DFT results

## α-Al<sub>2</sub>O<sub>3</sub> in R-3c, C<sub>Al</sub>–Zn<sub>Al</sub> complex, charge -1, spin 1/2, about C1 symmetry, nucleus: Al with 6 O at 1.76 to 2.22 Å, 3.21 Å from the atom with the most spin
hybrid DFT (HSE06) results
quadrupole coupling constant C<sub>Q</sub>(²⁷Al): 9.63 MHz
electric field gradient asymmetry parameter: 0.23
net unpaired spin inside the atomic Voronoi polyhedron: 0.007 electrons
site-projected net spin of s character (PAW sphere): 0.001 electrons
site-projected net spin of p character (PAW sphere): 0.002 electrons
d-orbital spin population in the atom's PAW sphere: 0.001 electrons